At the DFT-HSE06 level, CuZn2AlS4 (Pc, monoclinic) shows a calculated band gap of 3.05 eV. At the DFT-r2SCAN level, strontium thioaluminate (C2/c, monoclinic) shows a density of 2.52 g/cm³, an energy above competing phases of 53 meV/atom and a cohesive energy of 4.61 eV/atom.